## Sc5Al2N7 (space group C2/m)
DFT-PBEsol results
unit-cell parameter a: 10.22 angstrom
b: 3.081 angstrom
c lattice constant: 9.345 angstrom

## NiFe(11-20) surface (space group R-3m), 6.3 Å slab
DFT-PBE results
WF: 4.2 eV

## TlIn3S4 (space group I-42m)
vdW-DF results
formation energy from the elements: -0.5 eV atom⁻¹

## InAl5P6 (space group P3m1), C substituting for P (site 3 of 6), 4.17% C
PBE0 results
calculated E_gap (HOMO-LUMO): 0.000 eV

## SnSi3CGe3 (space group R3m), neutral missing Ge atom (v_{Ge}) (site 3 of 3), supercell of 32 atoms
DFT-PBEsol results
density of states within about 0.4 eV of the Fermi energy: 0.096 states/eV per atom

## Mg2ZnO3, (10-10)-oriented slab, roughly 10 Å in thickness, a {211} face of the cubic parent, outermost magnesium substituted with cadmium
PBE+D3 results
WF: 5.1 eV

## Pt2Si3 (space group P63/mmc), (0001) surface, 18.1 Å film
DFT-r2SCAN results
WF: 4.3 eV

## TaMoS2Se2 (space group P-6m2), As incorporated on the S sublattice (As_{S}), sublattice concentration 1/8
DFT-PBE results
density of states within about 0.4 eV of the Fermi energy: 0.450 states/eV per atom

## InGa3Te4 (space group I422)
MACE-MPA-0 (machine-learned potential) results
formation energy from the elements: -0.3 eV atom⁻¹

## ZrSnS2Se2 (space group P2/m), under +3% of biaxial strain in the (100) plane (on the ordered crystal's own axes)
PBE+D3(BJ) results
unit-cell parameter a: 5.754 angstrom
b: 3.808 angstrom
c lattice constant: 6.676 angstrom

## GeO2, (001) film, about 9 Å thick
DFT-PBE results
unit-cell parameter a: 7.203 angstrom
b: 7.203 angstrom
average nearest-neighbor distance: 1.751 angstrom
distance between the outermost atomic planes: 8.708 angstrom

## MgCdZn3S5(11-20) surface (space group R3m), 5.8 Å slab
PET-OMat-S (machine-learned potential) results
surface energy per unit area: 0.4 J m-2

## Ga4AlP5 (space group Imm2), (100) surface, 5.8 Å film
PBE+D4 results
ionization potential (IP): 5.6 eV

## InGaAl2Se6 (space group P1), neutral missing Se atom (v_{Se}) (site 5 of 6), pure-element reservoirs, 30-atom supercell
PBE+D3(BJ) results
remark: doubtful: it includes the strain energy of another functional's geometry
formation energy: 3.7 eV

## alpha-quartz SiO2 (space group P3121), (10-10) surface, 11.6 Å film
DFT-PBE results
average nearest-neighbor distance: 1.591 angstrom
slab thickness between the outermost nuclei: 10.60 angstrom
minimum distance between any two atoms: 1.539 angstrom

## InGaAl2O6 (space group Cm)
PBE+D3 results
calculated max. energy gap near E_F: 2.709 eV
calculated E_gap (HOMO-LUMO): 2.709 eV

## Al6CoNi2 (space group P-31m)
DFT-PBEsol results
formation energy from the elements: -0.3 eV atom⁻¹

## Au8Pd4In3Bi (space group I4/mmm)
PET-MAD-S 1.6 (machine-learned potential) results
mean atomic volume: 18 Å³ per atom

## nickel monoaluminide, (110)-oriented slab, around 12 angstroms thick, outermost aluminum swapped out for silicon
DFT-PBE results
density of states within about 0.2 eV of the Fermi energy: 0.395 states/eV per atom

## Fe2CoO3, (001) film, about 13 Å thick, with Ni for the outermost Fe
DFT-PBEsol results
WF: 4.4 eV

## cobalt monoboride(100) surface (space group Pnma), 10.2 Å slab
DFT-r2SCAN results
surface energy per unit area: 3.3 J m-2

## Cd5STe4(11-20) surface (space group R3m), 4.6 Å slab
PBE+D3 results
calculated band gap E_g: 2.1 eV

## Li3TlTe3 (space group Pm-3m)
PET-MAD-S 1.6 (machine-learned potential) results
speed of sound (longitudinal, polycrystalline): 3.062 km/s
polycrystalline transverse sound velocity: 1.654 km/s
Debye characteristic temperature from elastic data: 175.2 K

## TiNiSi2 (space group Pmmn), (001) surface, 4.8 Å film
DFT-PBEsol results
WF: 4.0 eV